Q: What does DFT (PBEsol) give for VFe₂Ni₂ (space group C2/m, No. 12) (remark: not the ground state; doubtful)?
A: The mean Ni–neighbor distance (12 nearest neighbors) is 2.488 Å.

Task: estimate the r2SCAN meta-GGA result for MoSi2-type TaNi₂ (remark: doubtful: the result may have an error that comes from the set-up or the analysis).
Answer: mean Ni–neighbor distance (12 nearest neighbors) 2.680 Å

Q: What does r2SCAN meta-GGA give for NbNiPt (space group Pmmm, No. 47) (superlattice, 1/1 stacking)?
A: The mean Ni–neighbor distance (12 nearest neighbors) is 2.713 Å.

Task: estimate the r2SCAN meta-GGA result for Mn₂Cu₅Ni₅ (space group Pmm2, No. 25) (superlattice, 1/1 stacking) (remark: not the ground state).
Answer: mean Ni–neighbor distance (12 nearest neighbors) 2.528 Å

Task: estimate the DFT (PBEsol) result for Co₂Ni₃Pt₃Al₄ (space group Pm, No. 6) (superlattice, 1/1 stacking).
Answer: mean Ni–neighbor distance (12 nearest neighbors) 2.593 Å and mean Pt–neighbor distance (12 nearest neighbors) 2.663 Å

Q: What does r2SCAN meta-GGA give for Nb₂NiPt (space group Pmm2, No. 25) (superlattice, 3/3 stacking)?
A: The mean Ni–neighbor distance (12 nearest neighbors) is 2.738 Å.